Computed values

## B4 W1 in #194
hybrid DFT (HSE06) results
calculated band gap: 0.00 eV

## Al5 Ni4 Ru1 in #12, (1 1 0) face, 7.7-Å-thick slab
DFT (PBEsol) results
density of states within about 0.2 eV of the Fermi level: 0.504 states/eV per atom

## As2 Nb1 Ta1 in #44, neutral As vacancy (next to 2 Nb and 4 Ta), in-plane biaxial strain of -2.4%, (001)-oriented ({001} in the tetragonal setting), supercell size 36 atoms, elemental reference states
hybrid DFT (HSE06) results
remark: doubtful: it includes the strain energy of another functional's geometry
defect formation energy: 4.33 eV

## F6 Pb2 Sr1 in #71, (0 0 1) face, 18.6-Å-thick slab
DFT (r2SCAN) results
electron affinity: 1.85 eV

## Y3Rh2AgIn3 in P-62m, Pb substituting for In, 16.7% Pb
hybrid DFT (HSE06) results
density of states within about 0.4 eV of the Fermi level: 0.443 states/eV per atom

## Hg1 S3 Zn2, (112̄0) slab, ~8 Å thick, indexed on the ordered crystal's axes, outermost S replaced by Te
DFT (r2SCAN) results
ionization potential: 5.78 eV

## Co1 La1 Ni1 P2 in #119, (1 0 0) face, 5.7-Å-thick slab
HSE12 results
remark: doubtful
net moment: 0.27 μB per atom

## Ge1 Mg1 O4 Zn1 in #8
DFT (r2SCAN) results
mean electron mass: 0.32 electron masses

## Co1 Ir1 Ni1 W1 in #40
DFT (r2SCAN) results
remark: doubtful: the cells may be in different spin or electronic states, so their differences needn't come from the stated change
energy of mixing from WIr2Co and WNi2Co in the Ama2 structure: -9.819 meV/atom

## Pd5 V3 in #65, substitutional Ti impurity at the vanadium site (next to 8 Pd and 4 V), 1 out of 12
hybrid DFT (HSE06) results
remark: doubtful: it includes the strain energy of another functional's geometry
substitution energy: -0.52 eV

## Sc4Ru3Fe in I4/mmm, (100) surface, 4.5 Å film
DFT (PBEsol) results
largest spin moment on one atom: 2.450 μB

## N1 O2 Zr8, (101̄0) slab, ~12 Å thick, indexed on the ordered crystal's axes, outermost O replaced by Se
DFT (PBEsol) results
work function: 3.47 eV

## Al1 Sn3 Zr5 in #193, substitutional Pb impurity at the Al site, 1 out of 4
DFT (PBEsol) results
substitution energy: 0.76 eV

## Ir1 V9 in #12, (1 0 0) face, 12.0-Å-thick slab
r2SCAN+SOC results
calculated band gap: 0.00 eV

## Al2 In2 N3 Sb1 in #6
DFT (r2SCAN) results
density of states within about 0.4 eV of the Fermi level: 0.124 states/eV per atom

## Ca2CuF8 in C2/m
SevenNet-0+D3(BJ) (machine-learned potential) results
volume: 13.2 Å³ per atom

## Pb2SeTe in Pm, As substituting for Te (site 2 of 3), 1 in 6
DFT (r2SCAN) results
remark: doubtful
substitution energy: 1.23 eV

## Cu3 Zn1 in #12, neutral Cu vacancy (site 3 of 3), Zn-rich limit, 32-atom supercell
DFT (PBEsol) results
defect formation energy: 0.93 eV

## Hf1 S6 Ti1 Zr1 in #156
rVV10 results
calculated widest gap near the Fermi level: 0.357 eV
calculated gap between filled and empty levels: 0.357 eV

## Cr1 K1 Na2 O4 in #121
DFT (r2SCAN) results
spin polarisation near the Fermi level: 100 %
largest spin moment on one atom: 0.817 μB

## Al1 In1 Te3 in #9, (0 1 0) face, 19.3-Å-thick slab
N12-SX results
electron affinity: 3.82 eV

## HgZn5Te6 in P-4m2, neutral Zn vacancy (site 2 of 3), 24-atom cell
DFT (PBEsol) results
remark: doubtful: the moment doesn't fit the electron count, so bands are partly filled on this k-mesh
net spin moment of the cell: 0.555 μB
largest spin moment on one atom: 0.066 μB

## FeRh2Se4 in P-1, Au substituting for Fe, 1 in 4
r2SCAN-L results
remark: doubtful: the moment doesn't fit the electron count, so bands are partly filled on this k-mesh
net spin moment of the cell: 3.349 μB
largest spin moment on one atom: 3.090 μB

## Au2 Ca1 In8 Ir2 Sr3 in #8
DFT (PBEsol) results
energy of formation: -0.50 eV per atom